Computed values

| formula | space group | functional | volume [Å³/atom] |
|---|---|---|---|
| tetragonal ScNaGeO₄ | I4̄ | SevenNet-l3i5 (machine-learned potential) | 16.8 |